transition-state theory on rev-vdW-DF2//r2SCAN+rVV10 (no better than guessing on published processes) predicts that the initial uptake of AsH3 with no inhibitor on Si(100)-(2×1) with Cl-Si-Si-Cl dimers versus OH-terminated amorphous SiO2 (4.1 groups/nm²) (P_prec = 10 Pa) (remark: this method missed its lab check on sticking probabilities; first steps on ideal surfaces, not a film's selectivity; one patch of a glass that a learned potential made; the limits are for a further step that takes 1 s or no time; the slab has a lower form; this approach missed its lab check on selectivity) has a lower-limit uptake-rate ratio of chlorine-passivated silicon to SiO2 at 400 °C (log10 scale) of 5.4, a lower-limit uptake-rate ratio of chlorine-passivated silicon to SiO2 at 500 °C (log10 scale) of 4.6, a lower-limit uptake-rate ratio of chlorine-passivated silicon to SiO2 at 600 °C (log10 scale) of 4.0, a log10 uptake rate ratio (Cl-terminated Si/SiO2, 400 °C, upper bound) of 8.1, a log10 uptake rate ratio (Cl-terminated Si/SiO2, 500 °C, upper bound) of 7.0 and a log10 uptake rate ratio (Cl-terminated Si/SiO2, 600 °C, upper bound) of 6.1.